DFT results

Mg2Zn3O5 (I4/mmm), +3% biaxial strain in the (001) plane by hybrid DFT (HSE06) => computed lowest direct bandgap 4.219 eV [lab value: Zn0.6Mg0.4O (alloy, wurtzite, P63mc): optical gap 4.35 eV (film, 298 K, direct-gap plot, excitonic edge, barrier layer, optical transmittance)]
orthorhombic Ga₅AlAs₄Sb₂ (No. 25) by hybrid DFT (HSE06) => mean atomic volume 25 A^3/atom